First-principles data

AgCl<sub>3</sub>Na<sub>2</sub> (P-3m1)
functional: AK13
mean electronic relative permittivity: 2.509
long-wavelength refractive index (mean over directions): 1.584
birefringence (extraordinary less ordinary index): -0.053

B<sub>3</sub>InNP<sub>3</sub> (Pm), at 9 gigapascals
functional: r2SCAN meta-GGA
remark: doubtful
refractive index at 589 nm: 3.001
extinction coefficient at 589 nm: 1.579

CdPb<sub>5</sub>Se<sub>6</sub> (C2/m)
functional: HSE06 hybrid DFT
mean distance from the Cd site to its 6 nearest neighbours: 2.912 Å

AuAg (P21/m)
functional: r2SCAN meta-GGA
volume: 17.4 Å³/atom

CdGaNi<sub>4</sub>Ti<sub>2</sub> (P4/mmm), lattice parameters set to Ti<sub>2</sub>Ni<sub>4</sub>InGa values
functional: GGA-PBEsol
density of states within about 0.2 eV of the Fermi level: 1.133 states/eV per atom

Ti8Co6PdPt (P2/m)
functional: TM
density of states within about 0.4 eV of the Fermi level: 1.002 states/eV per atom
spin polarisation near the Fermi level: 26.20 %
largest spin moment on one atom: 1.301 μB

AlBiS (C2/m)
functional: r2SCAN+rVV10
remark: doubtful: it includes the strain energy of another functional's geometry
energy of formation: -0.63 eV/atom

Ca<sub>3</sub>Ga<sub>4</sub>Si<sub>2</sub> (C2/m)
functional: DFT-LDA
density of states within about 0.2 eV of the Fermi level: 0.302 states/eV per atom

diiron silicide (P-3m1), AFM, alternating (11-20) planes
functional: PBEsol+SOC
computed band gap: 0.00 eV

Bi<sub>2</sub>NiSc (P4/nmm), at 0.5 gigapascals
functional: r2SCAN meta-GGA
computed band gap: 0.00 eV

Br<sub>8</sub>HfSn<sub>2</sub> (C2/m)
functional: vdW-DF2
mean electron mass: 0.62 m_e

C<sub>3</sub>Hf<sub>3</sub>MoN (Amm2)
functional: GGA-PBEsol
energy of formation: -1.02 eV/atom

MgZnO2 (C2/m), at 4 GPa
functional: rigid-ion Morse (force field)
volume: 9.1 Å³/atom

Cd<sub>3</sub>Mg<sub>3</sub>S<sub>4</sub>Se<sub>2</sub> (C2/m)
functional: r2SCAN meta-GGA
energy of formation: -1.12 eV/atom

Hg5ZnS4Te2 (P3m1)
functional: PET-MAD-S 1.6+D3(BJ) (machine-learned potential)
lowest optical phonon at the zone centre (negative if imaginary): 14.56 cm⁻¹

CoCuRuTi<sub>3</sub> (I4/mmm), biaxial ε<sub>∥</sub> = -0.75%, (001) plane
functional: PBEsol+DMFT
largest lasting moment of a d shell in the paramagnet: 0.479 μB
largest instantaneous moment of a d shell: 1.635 μB
mass enhancement of the quasiparticles: 1.426

AsNb<sub>9</sub>O<sub>25</sub> (P4/n), +3% uniaxial strain parallel to [110]
functional: HSE06 hybrid DFT
volume: 13.6 Å³/atom

CF<sub>2</sub>Sc<sub>2</sub> (R-3m)
functional: DFT-LDA
mean electron mass: 0.62 m_e

InMn2Rh3 (P4/mmm)
functional: PET-OMat-S (machine-learned potential)
volume: 15.0 Å³/atom

nickel(II) titanate (R3)
functional: rigid-ion Morse (force field)
elastic Debye temperature: 586.5 K

AgCl<sub>6</sub>LiPb<sub>2</sub> (R3)
functional: DD-r2SCANH
computed band gap: 5.55 eV

BaCoC2O6 (R-3m), spins alternating (10-11) planes
functional: GGA-PBEsol
volume: 12.0 Å³/atom

CrMn<sub>2</sub>S<sub>6</sub>Sn (R3)
functional: SevenNet-0 (machine-learned potential)
elastic constant C44: 22.07 GPa
Poisson's ratio (Hill average): 0.278
longitudinal speed of sound in a polycrystal: 4.195 km/s
transverse speed of sound in a polycrystal: 2.328 km/s
elastic Debye temperature: 291.4 K

CoF<sub>6</sub>Ir (P3)
functional: GGA-PBEsol
remark: doubtful
net moment: 0.33 μB/atom

AlGeMn<sub>2</sub>Rh<sub>2</sub>Ti<sub>2</sub> (P-4m2)
functional: PBEsol+DMFT
computed band gap: 0.00 eV

La<sub>4</sub>Se<sub>3</sub>Si<sub>3</sub>Y<sub>2</sub> (C2/m)
functional: PET-OMat-S (machine-learned potential)
volume: 28.0 Å³/atom

N<sub>4</sub>PScZn<sub>2</sub> (I-4)
functional: HSE06 hybrid DFT
volume: 11.4 Å³/atom

AuBiTe (C2/c), biaxial ε<sub>∥</sub> = +1.6%, (001) plane
functional: PET-MAD-S 1.6+D3(BJ) (machine-learned potential)
remark: doubtful: it relaxed to a cell whose proportions differ from the given one's by over 8%
volume: 28.1 Å³/atom

Au<sub>2</sub>B (Pnnm), at 4 gigapascals
functional: r2SCAN meta-GGA
volume: 15.1 Å³/atom

C<sub>4</sub>H<sub>7</sub>I<sub>2</sub>NTe<sub>2</sub> (Cc), +3.6% uniaxial strain parallel to [001]
functional: SevenNet-l3i5 (machine-learned potential)
volume: 20.2 Å³/atom

IrSi (Pmmn), on the lattice of NiSi
functional: GGA-PBEsol
density of states within about 0.2 eV of the Fermi level: 0.721 states/eV per atom
mean Fermi velocity: 3.582 10⁵ m/s

InSc<sub>2</sub>Te (P6<sub>3</sub>/mmc), lattice parameters set to Sc<sub>2</sub>InSe values
functional: r2SCAN meta-GGA
density of states within about 0.2 eV of the Fermi level: 0.570 states/eV per atom
shear modulus (Hill average): 41.06 GPa
Young's modulus (Hill average): 108.5 GPa
elastic constant C11: 129.0 GPa
elastic constant C12: 72.20 GPa
elastic constant C13: 92.38 GPa